Q: What does r²SCAN with spin–orbit coupling + Boltzmann transport with a constant mean free path give for ZrPdSi (Pnma) (r2SCAN structure, axes b < a < c) (remark: the same calculation in r2SCAN missed its lab check; its Fermi surface is small, so slight doping could change this greatly)?
A: The weak-field ordinary Hall coefficient at 295 K with the magnetic field along the a axis is -197 ×10⁻¹⁰ m³/C, the 295 K ordinary Hall coeff. (low field, B along b, − for electrons, + for holes) is 87.9 ×10⁻¹⁰ m³/C, the ordinary Hall coefficient R0 in the low-field limit (T = 295 K, H ∥ c, negative for electrons) is 60.8 ×10⁻¹⁰ m³/C and the ordinary ⟨RH⟩ (295 K, B → 0, orientation average) is -15.9 ×10⁻¹⁰ m³/C.

Task: estimate the HSE06 + Boltzmann transport with a constant relaxation time result for Mo2BC (molybdenum borocarbide) (Cmcm, no. 63) (relaxed using the r2SCAN functional, c the shortest axis and b the longest) (remark: the same calculation in r2SCAN missed its lab check on Hall coefficients for a constant mean free path; the lattice has imaginary phonons at 295 K in one or more functionals; so anisotropic that a polycrystal's value can lie far from the mean).
Answer: weak-field ordinary Hall coefficient at 295 K with the magnetic field along the a axis -1.92 ×10⁻¹⁰ m³/C, 295 K ordinary Hall coeff. (low field, B along b, − for electrons, + for holes) -1.33 ×10⁻¹⁰ m³/C, ordinary Hall coefficient R0 in the low-field limit (T = 295 K, H ∥ c, negative for electrons) -2.67 ×10⁻¹⁰ m³/C and ordinary ⟨RH⟩ (295 K, B → 0, orientation average) -1.98 ×10⁻¹⁰ m³/C

Task: estimate the PBEsol + Boltzmann transport with a constant relaxation time result for AgCdSb (silver cadmium antimonide) (F-43m, no. 216) (crystal structure from r2SCAN) (remark: the same calculation in r2SCAN missed its lab check on Hall coefficients for a constant mean free path; without dispersion, so weakly bound layers or chains may lie too far apart; the mean Hall coefficient's sign depends on the scattering that is assumed).
Answer: ordinary Hall coefficient for ωcτ ≪ 1 at 295 K (RH < 0 for electrons) -1.46 ×10⁻¹⁰ m³/C

Task: estimate the r²SCAN with spin–orbit coupling + Boltzmann transport with a constant relaxation time result for BaAl2Si2 (Cmcm) (r2SCAN structure, axes a < c < b) (remark: the same calculation in r2SCAN missed its lab check on Hall coefficients for a constant mean free path).
Answer: weak-field ordinary Hall coefficient at 295 K with the magnetic field along the a axis 10.2 ×10⁻¹⁰ m³/C, 295 K ordinary Hall coeff. (low field, B along b, − for electrons, + for holes) -23.5 ×10⁻¹⁰ m³/C, ordinary Hall coefficient R0 in the low-field limit (T = 295 K, H ∥ c, negative for electrons) -0.785 ×10⁻¹⁰ m³/C and ordinary ⟨RH⟩ (295 K, B → 0, orientation average) -4.67 ×10⁻¹⁰ m³/C

Q: What does PBEsol + Boltzmann transport with a constant relaxation time give for Au2Ga (Cmc21) (r2SCAN structure, axes a < c < b) (remark: the same calculation in r2SCAN missed its lab check on Hall coefficients for a constant mean free path)?
A: The weak-field ordinary Hall coefficient at 295 K with the magnetic field along the a axis is -3.37 ×10⁻¹⁰ m³/C, the 295 K ordinary Hall coeff. (low field, B along b, − for electrons, + for holes) is 2.23 ×10⁻¹⁰ m³/C, the ordinary Hall coefficient R0 in the low-field limit (T = 295 K, H ∥ c, negative for electrons) is 5.41 ×10⁻¹⁰ m³/C and the ordinary ⟨RH⟩ (295 K, B → 0, orientation average) is 1.43 ×10⁻¹⁰ m³/C.

Task: estimate the LAK + Boltzmann transport with a constant mean free path result for L10 HgPd (crystal structure from r2SCAN) (remark: the same calculation in r2SCAN missed its lab check).
Answer: weak-field ordinary Hall coefficient at 295 K with the magnetic field along the a axis -0.682 ×10⁻¹⁰ m³/C, ordinary Hall coefficient R0 in the low-field limit (T = 295 K, H ∥ c, negative for electrons) 0.444 ×10⁻¹⁰ m³/C and ordinary ⟨RH⟩ (295 K, B → 0, orientation average) -0.307 ×10⁻¹⁰ m³/C

Task: estimate the LAK + Boltzmann transport with a constant mean free path result for L12 Zn3Nb (crystal structure from r2SCAN) (remark: the same calculation in r2SCAN missed its lab check; the mean Hall coefficient's sign depends on the scattering that is assumed).
Answer: ordinary Hall coefficient for ωcτ ≪ 1 at 295 K (RH < 0 for electrons) 0.805 ×10⁻¹⁰ m³/C

Q: What does HSE06 + Boltzmann transport with a constant relaxation time give for La5Ru2 (C2/c) (r2SCAN structure, axes b < c < a) (remark: the same calculation in r2SCAN missed its lab check on Hall coefficients for a constant mean free path)?
A: The ordinary ⟨RH⟩ (295 K, B → 0, orientation average) is -3.50 ×10⁻¹⁰ m³/C.

Task: estimate the HSE06 + Boltzmann transport with a constant mean free path result for Chevrel-phase Mo6SnSe8 (crystal structure from r2SCAN) (remark: the same calculation in r2SCAN missed its lab check; the mean Hall coefficient's sign depends on the scattering that is assumed).
Answer: weak-field ordinary Hall coefficient at 295 K with the magnetic field along the a axis 7.47 ×10⁻¹⁰ m³/C, ordinary Hall coefficient R0 in the low-field limit (T = 295 K, H ∥ c, negative for electrons) 1.21 ×10⁻¹⁰ m³/C and ordinary ⟨RH⟩ (295 K, B → 0, orientation average) 5.38 ×10⁻¹⁰ m³/C

Task: estimate the r²SCAN with spin–orbit coupling + Boltzmann transport with a constant mean free path result for Cu7Cd4As (copper cadmium arsenide) (Pnnm, no. 58) (relaxed using the r2SCAN functional, c the shortest axis and b the longest) (remark: the same calculation in r2SCAN missed its lab check; a component's sign depends on the scattering that is assumed).
Answer: weak-field ordinary Hall coefficient at 295 K with the magnetic field along the a axis 0.116 ×10⁻¹⁰ m³/C, 295 K ordinary Hall coeff. (low field, B along b, − for electrons, + for holes) -0.283 ×10⁻¹⁰ m³/C, ordinary Hall coefficient R0 in the low-field limit (T = 295 K, H ∥ c, negative for electrons) 1.61 ×10⁻¹⁰ m³/C and ordinary ⟨RH⟩ (295 K, B → 0, orientation average) 0.481 ×10⁻¹⁰ m³/C

Task: estimate the PBEsol + Boltzmann transport with a constant relaxation time result for Y3SnC (Pm-3m) (r2SCAN structure) (remark: the same calculation in r2SCAN missed its lab check on Hall coefficients for a constant mean free path).
Answer: ordinary Hall coefficient for ωcτ ≪ 1 at 295 K (RH < 0 for electrons) -6.04 ×10⁻¹⁰ m³/C

Task: estimate the PBEsol + Boltzmann transport with a constant mean free path result for LaNiZn (P-62m) (r2SCAN structure) (remark: the same calculation in r2SCAN missed its lab check).
Answer: weak-field ordinary Hall coefficient at 295 K with the magnetic field along the a axis -1.68 ×10⁻¹⁰ m³/C, ordinary Hall coefficient R0 in the low-field limit (T = 295 K, H ∥ c, negative for electrons) 2.77 ×10⁻¹⁰ m³/C and ordinary ⟨RH⟩ (295 K, B → 0, orientation average) -0.200 ×10⁻¹⁰ m³/C